formula & symmetry & case & method & remark & result \\
\hline
intermetallic Mo3Al & Pm-3n & Zn solute, chemical-potential range limited by precipitation of the pure elements or by vacancies forming spontaneously, without other compounds as competing phases & optB86b-vdW on r2SCAN geometries & the same calculation in r2SCAN missed its lab check; this route is in doubt & equilibrium activation energy Q for diffusion via Mo vacancies in the Mo-rich limit, measured from its lowest-energy site 7.25 eV; activation energy for Mo-vacancy-mediated diffusion at equilibrium under Al-rich conditions, referenced to the most stable site 5.74 eV \\
Mo2C (dimolybdenum carbide) & Pbcn & Pd solute, chemical-potential range limited by precipitation of the pure elements or by vacancies forming spontaneously, without other compounds as competing phases & PBEsol on r2SCAN geometries & the same calculation in r2SCAN missed its lab check & equilibrium activation energy Q for diffusion via Mo vacancies in the Mo-rich limit, measured from its lowest-energy site 5.45 eV; activation energy for Mo-vacancy-mediated diffusion at equilibrium under C-rich conditions, referenced to the most stable site 5.14 eV \\
MoC (molybdenum monocarbide) & P-6m2 & Ge solute, chemical-potential range limited by precipitation of the pure elements or by vacancies forming spontaneously, without other compounds as competing phases & DFT (r2SCAN) & this method missed its lab check; this route is in doubt & equilibrium activation energy Q for diffusion via Mo vacancies in the Mo-rich limit, measured from its lowest-energy site 9.73 eV; activation energy for Mo-vacancy-mediated diffusion at equilibrium under C-rich conditions, referenced to the most stable site 8.45 eV \\
MoN (molybdenum mononitride) & Pnma & Li solute, chemical-potential range limited by precipitation of the pure elements or by vacancies forming spontaneously, without other compounds as competing phases & DFT (r2SCAN) & this method missed its lab check; the perfect host can distort, which makes this less sure; this route is in doubt & equilibrium activation energy Q for diffusion via Mo vacancies in the Mo-rich limit, measured from its lowest-energy site 3.41 eV; activation energy for Mo-vacancy-mediated diffusion at equilibrium under N-rich conditions, referenced to the most stable site 2.38 eV \\